First-principles data

Ti$_2$TaNbN$_4$ (No. 10), strained +1.2% in shear between [001] and [010] by PET-MAD-S 1.6 (machine-learned potential) -> energy relative to the unstrained cell 0.611 meV/atom, shear stress 1.618 GPa
Zr2Ti3N5 (C2/m), +1.2% uniaxial strain along [001] by GGA-PBE -> lattice constant a 10.34 Å, lattice constant b 3.105 Å, lattice constant c 7.721 Å, density 6.111 g/cm³, mean distance to the nearest neighbour 2.133 Å, shortest distance from Zr to its first shell of neighbours 2.203 Å
YSc$_3$Sb$_4$ (No. 166) by r²SCAN -> density of states within about 0.2 eV of the Fermi level 0.140 states/eV per atom
Al$_2$B$_2$Sb$_3$P (No. 187) by r2SCAN+D3(BJ) (remark: doubtful: it relaxed to a cell whose proportions differ from the given one's by over 8%) -> formation energy 0.68 eV per atom
ZrNbN$_2$ (No. 187), +4.5% [11-20] uniaxial strain, lateral dimensions fixed by GGA-PBE -> lowest optical phonon at the zone centre (negative if imaginary) 125.6 cm⁻¹
HgPbSb$_2$Te$_5$ (No. 156) by rev-vdW-DF2 -> volume 32.0 Å³ per atom
PrHg$_2$ (No. 191) by GGA-PBE (remark: not the ground state) -> volume 26.3 Å³ per atom
LaNaTi$_2$O$_6$ (No. 123) by GGA-PBE -> theoretical smallest direct gap 2.157 eV
ordered Cd$_{0.75}$Zn$_{0.25}$F$_2$ (No. 65) by SevenNet-l3i5 (machine-learned potential) -> volume 15.0 Å³ per atom
Ti$_2$CS (No. 194) by PET-OMAD-S (machine-learned potential) -> formation energy -1.40 eV per atom
Re3S4Se2, sheet by GGA-PBEsol -> mean distance to the nearest neighbour 2.396 Å, height between the outermost atoms 3.446 Å, lattice constant a 3.096 Å, lattice constant b 16.89 Å, mean distance from the Re site to its 6 nearest neighbours 2.438 Å
Sr$_2$OBr$_2$ (No. 65) by WC -> electron effective mass 0.59 electron masses
LiHo$_4$Fe$_4$Cu$_3$ (No. 186) by GGA-PBE -> lattice constant a 8.425 Å, lattice constant c 7.016 Å
VN (P4/nmm) by vdW-DF-cx -> density of states at the Fermi level 0.753 states/eV per atom, mean Fermi velocity 4.603 10⁵ m/s
ZrCuHg$_2$ (No. 216), +3% biaxial strain parallel to (001) by GGA-PBEsol (remark: doubtful) -> mean in-plane stress, positive in tension 2.404 GPa
ordered W$_{0.25}$Mo$_{0.75}$Se$_2$ (No. 187), strained +3% in shear between [0001] and [11-20] by PBE0 -> theoretical band gap 1.85 eV